Simulation summary

At the DD-PBE0 on HSE06 geometries level, Mo_Hf in monoclinic HfO2 (space group P21/c) (charge 0, spin 1, about C1 symmetry, nucleus: Hf with 7 O at 2.05 to 2.25 Å, 3.42 Å from the atom with the most spin) (remark: hardly checked against measurements for such a metal; the isotropic part lacks core polarization) shows an isotropic ¹⁷⁷Hf hyperfine coupling a of 7.01 MHz and an axial ¹⁷⁷Hf hyperfine coupling b (A∥ = a + 2b) of 0.31 MHz.